Pd5Cu7 [C2/m], Pt substituting for Pd (next to 10 Cu and 2 Pd), 10% Pt by r2SCAN → near-Fermi-level density of states (DOS, window half-width ≈ 0.4 eV) 0.479 states/eV per atom